Computed values

According to PBEsol, the 4-layer hexagonal (4H) form of KNbO₃ (stress-free) (remark: not checked against measurements; the 4H hexagonal cell's phonons weren't tested) has a ΔE vs. perovskite of 425.3 meV per formula unit.
At the HSE06 on r²SCAN+rVV10 geometries level, the ilmenite polymorph of SmScO₃ (stress-free) (remark: not checked against measurements; the ilmenite-type cell's phonons weren't tested) shows a ΔE vs. perovskite of 400.2 meV per formula unit.
According to HSE06 on r²SCAN+rVV10 geometries, 4H hexagonal NdGaO3 (stress-free) (remark: not checked against measurements; the 4H hexagonal cell's phonons weren't tested) has a ΔE vs. perovskite of 518.6 meV per formula unit.
According to HSE06 on r²SCAN+rVV10 geometries, the ilmenite polymorph of PrScO₃ (stress-free) (remark: not checked against measurements; the ilmenite-type cell's phonons weren't tested) has a ΔE vs. perovskite of 559.8 meV per formula unit.
According to HSE06 on r²SCAN+rVV10 geometries, ilmenite-type KTaO3 (stress-free) (remark: not checked against measurements; the ilmenite-type cell's phonons weren't tested) has a ΔE vs. perovskite of 81.5 meV per formula unit.
According to HSE06 on r²SCAN+rVV10 geometries, the 4-layer hexagonal (4H) form of AgNbO₃ (stress-free) (remark: not checked against measurements; the 4H hexagonal cell's phonons weren't tested) has a ΔE vs. perovskite of 275.6 meV per formula unit.
At the LDA level, the ilmenite polymorph of LaErO₃ (stress-free) (remark: not checked against measurements; the ilmenite-type cell's phonons weren't tested) shows a ΔE vs. perovskite of 290.3 meV per formula unit.
According to HSE06 on r²SCAN+rVV10 geometries, the 4-layer hexagonal (4H) form of BaCeO₃ (stress-free) (remark: not checked against measurements; the 4H hexagonal cell's phonons weren't tested) has a ΔE vs. perovskite of 541.3 meV per formula unit.